First-principles data

As measured, Fe0.5Ni0.5 (alloy, Fm-3m) has an ordered moment of 2.54 μB (single crystal, for Fe, 300 K, disordered, neutron scattering). According to SCAN, L10 FeNi in P4/mmm, no. 123 has a density of states N(E) averaged over approximately EF ± 0.2 eV of 0.595 states/eV per atom, a Fermi velocity averaged over the Fermi surface of 5.404 10⁵ m/s, a spin polarization near EF of -55.09 % and a maximum site-projected spin moment of 2.915 μ_B.
At the WC level, CdFeIn8 in C222, no. 21 shows a density of states N(E) averaged over approximately EF ± 0.2 eV of 0.574 states/eV per atom, a spin polarization near EF of -32.38 % and a maximum site-projected spin moment of 2.071 μ_B.